Formula, System, Theory, Length of the new Ge-Ge bond in the product [Å], Length of the new Ge-H bond in the product [Å]
Ge(111) surface covered with adsorbed hydrogen, "reaction GeCl2(g) + H* → GeHCl2* (insertion in a surface bond) at a surface Ge atom, periodic surface cell, 1.25 nm²", r2SCAN+rVV10, 2.43, 1.53